Sc₅Sb₄Se [Immm, orthorhombic] by DFT (r2SCAN) → interband ε2 (3 eV) 13, interband ε2 (5 eV) 7.0
V₅WMo₆ [Immm, orthorhombic] by DFT (r2SCAN) → interband ε2 (3 eV) 22, interband ε2 (5 eV) 17
ZrTi₂Al₄ [I4/mmm, tetragonal] by DFT (r2SCAN) → interband ε2 (3 eV) 11, interband ε2 (5 eV) 12
LaHfAu2Ga2 [P-6m2] by DFT (r2SCAN) → interband ε2 (0.5 eV) 41, interband ε2 (0.75 eV) 23, interband ε2 (1 eV) 21, interband ε2 (1.25 eV) 27, interband ε2 (1.5 eV) 24, interband ε2 (2 eV) 15
MgNiRhSn [F4̄3m, cubic] by DFT (r2SCAN) → interband ε2 (0.5 eV) 22, interband ε2 (0.75 eV) 9.8, interband ε2 (1 eV) 9.4, interband ε2 (1.25 eV) 9.6, interband ε2 (1.5 eV) 10, interband ε2 (2 eV) 11
CsCl-type PdBe by DFT (r2SCAN) → interband ε2 (0.5 eV) 22, interband ε2 (0.75 eV) 24, interband ε2 (1 eV) 18, interband ε2 (1.25 eV) 13, interband ε2 (1.5 eV) 11, interband ε2 (2 eV) 9.2
Mg₃Rh₃CuZn₂ [P6̄2m, hexagonal] by DFT (r2SCAN) → interband ε2 (3 eV) 12, interband ε2 (5 eV) 6.3
rhombohedral nickel carbide by DFT (r2SCAN) → interband ε2 (0.5 eV) 94, interband ε2 (0.75 eV) 45, interband ε2 (1 eV) 31, interband ε2 (1.25 eV) 26, interband ε2 (1.5 eV) 21, interband ε2 (2 eV) 16